Calculated properties

RhAl(110) slab with one Ge atom substituted at the Rh site 4.3 Å below its Al/Rh-terminated surface by RPBE on rescaled rev-vdW-DF2 geometries (remark: the same calculation in rev-vdW-DF2 missed its lab check on pure metals) => Ge-for-Rh substitution energy vs. solid germanium and rhodium 3.59 eV
Ru–F bond scission in RuF* to give Ru* and F* on B-modified Ru(0001) (23.6 B adatoms per nm²), slab cell with a surface area of 1.02 nm² by harmonic transition-state theory on r2SCAN+rVV10//rev-vdW-DF2 (remark: the same calculation in rev-vdW-DF2 missed its lab check on clean surfaces' barriers; the surface itself rearranges; the layer rearranges into a lower form than its reference; the layer has a lower arrangement that the search missed; the search may have missed a lower arrangement of the layer; only an estimate, as no saddle converged) => log10 of the reverse rate coefficient in s⁻¹ per surface site at 300 °C, for unit coverages of the reacting species 7.1
fcc copper(111) electrodes sandwiching roughly 5 Å of melt-quenched TaN, mean of 3 small samples, listed from the bottom up, close-packed rows parallel, the two leads aligned by r2SCAN meta-GGA (remark: this method missed its lab check; a learned potential made the glass; the film has reacted with the leads) => rigid W_sep at the weakest rigid cut 2.61 J/m2, relaxed W_sep, weakest rigid-cut plane 1.81 J/m2
amorphous InGaZnO_x (In/Ga/Zn molar ratio 2/1/2), Zn atom (bonded to 4 O; 3.64 Å from the defect) at interstitial H (charge -1; as H on metal; nearest metals Zn at 1.6 Å, In at 2.0 Å, Zn at 2.8 Å, Zn at 3.5 Å and Zn at 3.6 Å) by LAK on r2SCAN geometries (remark: such values missed their lab check; a learned potential made the glass; usually not the lowest form at this charge) => ⁶⁷Zn quadrupole coupling C_Q (eQV_zz/h) 33.3 MHz
adlayer of atomic Si on Si-terminated HfSi(210) (axes b < c < a), slab cell with a surface area of 1.07 nm² by rev-vdW-DF2 (remark: lies above a mixture of thinner and denser layers in rev-vdW-DF2) => Φ(θ = 9.4 nm⁻²) 4.82 eV, mean Bader partial charge summed over each adsorbate, at 9.4 adsorbates per square nanometer -0.20 e, Φ(θ = 11.2 nm⁻²) 4.79 eV, mean Bader partial charge summed over each adsorbate, at 11.2 adsorbates per square nanometer -0.20 e, Φ(θ = 13.1 nm⁻²) 4.65 eV, mean Bader partial charge summed over each adsorbate, at 13.1 adsorbates per square nanometer -0.18 e
phenol adsorbed on a free monolayer of MoS2, coverage 0.72 per nm², intact by rev-vdW-DF2//r2SCAN+rVV10 (remark: not checked against measurements) => E_ads (negative for stable adsorption) -0.55 eV
TiCl4(ads) on TiN(111) with oxygen termination (1 ML, next nitrogen sites) and an H:O ratio of 1:3 in the terminating layer, H being bound to O, 1.08 intact molecules per nm² by r2SCAN+rVV10 (remark: not checked against measurements; an idealized termination) => E_ads (negative for stable adsorption) -0.91 eV
Be and Sn co-doped wurtzite GaN (16.7% and 16.7% of cation sites, respectively), 0 GPa, one Ga32Be8Sn8N48 quasirandom supercell, spatially uniform +P to −P switching through P6_3/mmc by DFT (PBEsol) (remark: the same calculation in r2SCAN+rVV10 missed its lab check; real films switch at far lower fields) => intrinsic coercive field from the maximum slope of the switching path, forward 31.7 MV/cm, intrinsic coercive field from max. dE/dP along the path, backward switching 31.1 MV/cm
amorphous InGaZnO_x (In/Ga/Zn molar ratio 1/1/4), O atom (bonded to 4 Zn; 3.58 Å from the defect) at interstitial H (charge -1; as a hydroxyl; nearest metals Zn at 2.5 Å, In at 2.5 Å, Zn at 2.6 Å, Zn at 2.6 Å and In at 2.7 Å) by HSE06 on r2SCAN geometries (remark: such values missed their lab check; a learned potential made the glass; it may ionize in a larger cell; metals trap two of the electrons, and in HSE06 such forms are almost never as stable as charge +1; includes a lasting rearrangement of the glass) => ¹⁷O quadrupolar coupling constant C_Q 2.55 MHz
amorphous In-Ga-Zn oxide (In:Ga:Zn = 2:3:1), Ga atom (bonded to 5 O; 3.91 Å from the defect) at an O vacancy (charge 0; the missing O was bonded to 1 In, 1 Ga and 1 Zn; nearest metals Ga at 1.4 Å, Zn at 2.0 Å, In at 2.0 Å, In at 3.3 Å and Zn at 3.4 Å) by r2SCAN meta-GGA (remark: such values missed their lab check; a learned potential made the glass) => ⁷¹Ga quadrupole coupling C_Q (eQV_zz/h) -9.0 MHz, EFG tensor asymmetry 0.30
second saddle point on the path by which water, aided by H2SO4, cleaves the Si–O bond of the SiO2 model compound SiF3-OSiH3 in aqueous solution, 3 further explicit waters, etchant at 1 mol/L, its parts already together, associative path; at this point: H transfer by B3LYP-D4/C-PCM => silicon–oxygen separation along the bond to the leaving group 1.638 Å, magnitude of the imaginary wavenumber 227 cm-1
SiH3SiHSiH3(ads) → SiH3SiH(ads) + SiH3(ads) on Si-terminated t-WSi2(112) by harmonic transition-state theory on RPBE//rev-vdW-DF2 (remark: no saddle, as the path falls straight to the products) => log10 of the rate constant of the forward reaction in s⁻¹ at 200 °C 6.0, log10 of the rate constant of the forward reaction in s⁻¹ at 300 °C 7.0, log10 of the rate constant of the forward reaction in s⁻¹ at 400 °C 7.8, log10 of the reverse rate coefficient in s⁻¹ per surface site at 300 °C, for unit coverages of the reacting species 3.0
Hf(OiPr)4 adsorbed on α-cristobalite SiO2(101) with 4.9 single silanols per nm², 0.61 intact molecules per nm² by ωB97M-V//r2SCAN+rVV10 (remark: the same calculation in r2SCAN+rVV10 missed its lab check; counts from the monomer, though the vapour can be largely dimers; at best metastable, as a reacted form is lower in r2SCAN+rVV10) => E_ads (negative for stable adsorption) -1.71 eV
borophosphosilicate glass (BPSG) with 3 B and 2 P atoms per 14 Si atoms (Si28B6P4O75 cell), reaction P-O + NH3 → P-NH2 + H-O of one molecule with one P-O bond, at one 1.56 Å bond picked for a low transition state, with the attacked P bonded to 4 O, and the leaving O to 1 B and 1 P at an angle of 110° to the bond, in the product by r2SCAN+rVV10 (remark: the glass is a bond-switching model; other bonds change too) => Bader effective charge of the P being attacked 3.73 e, net Bader charge on the departing O -1.40 e, Bader charge q of the N from the incoming molecule -1.67 e, AIM charge on the hydrogen atom being transferred 0.60 e
breakdown of Al(CH2CHCH2)I already adsorbed on Al/Ir-terminated IrAl(110) into AlI* and CH2CHCH2* by harmonic transition-state theory on r2SCAN+rVV10//rev-vdW-DF2 (remark: the same calculation in rev-vdW-DF2 missed its lab check on barriers) => log10 of the rate constant of the forward reaction in s⁻¹ at 200 °C 9.3, log10 of the rate constant of the forward reaction in s⁻¹ at 300 °C 9.9, log10 of the rate constant of the forward reaction in s⁻¹ at 400 °C 10.3, log10 of the reverse rate coefficient in s⁻¹ per surface site at 300 °C, for unit coverages of the reacting species 5.8
CH3CHOH* → CH3CHO* + H* on Cu(111) by rev-vdW-DF2 => r(O···H) of the scissile bond in the transition structure 1.24 Å, rigid-slab imaginary frequency at the first-order saddle point, given as a positive number 1264 cm-1, q_ads(TS), net Bader charge 0.32 e, zero-point energy correction to the forward activation energy -0.22 eV
clean GaN(11-20) slab, reaction AlCl3(g) → AlCl2* + Cl* (dissociative adsorption; AlCl2 goes to the N atom and Cl to the Ga atom) at two bonded surface atoms (bare Ga and bare N), A_cell = 1.14 nm² by transition-state theory on HSE06-D3(BJ)//r2SCAN+rVV10 (remark: r2SCAN+rVV10 missed its lab check on barriers) => base-10 log of the elementary-step rate constant, in s⁻¹, from the adsorbed initial state at 700 °C 4.7, base-10 log of the elementary-step rate constant, in s⁻¹, from the adsorbed initial state at 900 °C 6.2, base-10 log of the elementary-step rate constant, in s⁻¹, from the adsorbed initial state at 1100 °C 7.2
half-Heusler MgNiSb by RPBE => a 6.150 Å; vs expt.: a = 6.048 Å (cubic fluorite-like)
a free-standing (100) film of 8 cation layers cut from anatase (I41/amd) TiO2, 2×1 cell, with 4 × (O replaced by 2 F) on each face per 72 Å² cell by one-shot HSE06 on r2SCAN+rVV10 orbitals and geometries (remark: not checked against measurements; one-shot gaps come out too wide in this compound; the k-mesh can miss a band edge) => E_vac − E_CBM averaged over both faces 6.15 eV, computed band-gap energy (counting any surface states) 4.25 eV
nickel monoaluminide (Pm-3m), vacancy-assisted Ge migration, substitutional on the Ni site, paired with V_Ni by r2SCAN meta-GGA => net atomic charge of Ge from Bader analysis, lowest-energy state -1.58 e, local magnetic moment on Ge in the most stable configuration 0.0 μ_B, relaxation volume in the lowest-energy state 4.3 Å³, closest Ge-Al contact in the lowest-energy structure 2.56 Å, closest Ge-Ni contact in the lowest-energy structure 2.75 Å
Rh(CH2CHCH2)2_ads + H_ads → Rh(CH2CHCH2)_ads + CH3CHCH2_ads over MnP-type RhSi(011) with Si termination (cell axes b < a < c) by rev-vdW-DF2 (remark: this method puts whole depositions too far uphill) => ΔEr (each adsorbed species calculated separately) -0.46 eV
P on Se's site in free-standing monolayer 1T-HfSe2 by HSE06 hybrid DFT (remark: such sites, shapes and spins missed their lab check) => total spin magnetisation (q = +2) 1 μ_B, d(P–Se) to the nearest neighbour at q = +2 2.37 Å, net Bader charge of P in the +2 charge state -0.58 e, total spin magnetisation (q = +1) 0.0 μ_B, d(P–Se) to the nearest neighbour at q = +1 2.42 Å, net Bader charge of P in the +1 charge state -0.83 e
Si cluster model Si(SiH3)F2-SiH3 undergoing Si-Si oxidation by aqueous peroxyacetic acid, 3 extra explicit H2O, [etchant] = 1 M, multistep oxidation pathway by PBE0-D3(BJ)/SMD//B3LYP-D4 (remark: this method missed its lab check) => largest free energy barrier at 25 °C measured from the reactants or any preceding minimum 45.7 kJ mol⁻¹, log10 of the pseudo-first-order Eyring rate constant per bond in s⁻¹ at 25 °C and 1 mol/L etchant 4.8
InGaZnO4 (amorphous, bare surface), C atom (in C5H5Mg; bonded to H and 2 C) of reacted MgCp2 (split into C5H5Mg (on O and Zn) and C5H5 (on In)), surface concentration Γ = 0.86 nm⁻² by PBEsol ΔSCF on r2SCAN+rVV10 geometries (remark: its lab check passed, but had no case like this; one small patch, and a learned potential made the glass; other products may be lower) => C 1s BE (vs. E_vac of the adsorbate-free surface, one-point calibration to experiment) 289.90 eV